DFT results

- SrThAs2 (R-3m), (10-14) surface: r²SCAN+rVV10 E_vac − E_VBM 4.05 eV
- AlSi8C8N (P3m1): r²SCAN+rVV10 magnetic moment 0.00 μ_B/atom
- TiN2O2F6 (P-3m1): r²SCAN+rVV10 calculated energy gap 3.11 eV
- K2MgV2O7 (P-421m), temperature: 300: hybrid DFT (HSE06) lattice thermal conductivity along the most conductive direction at room temperature from the Boltzmann transport equation with HSE06 1.49 W/m-K, orientation-averaged phonon thermal conductivity at room temperature excluding phonon-isotope scattering (BTE with the HSE06 hybrid functional) 1.19 W/m-K, 4ph share of the total scattering rate of heat-carrying phonons at room temperature (HSE06 phonon BTE) 28.6 %, thermal-conductivity-weighted median phonon mean free path at room temperature from HSE06 BTE calculations 2.3 nm, a-axis lattice thermal conductivity at room temperature (BTE, HSE06) 1.49 W/m-K, κ_lat along the b axis at room temperature from the phonon Boltzmann equation in HSE06 1.49 W/m-K